First-principles data

With rVV10, we obtain for Cl2 F2 La2 Se1 [R-3m] a compression modulus of 44 GPa.
With DFT (PBEsol), we obtain for Pd on the Pt site in Fe3 Pt1 [R-3m] (site fraction 1/8) a substitution energy of 0.39 eV.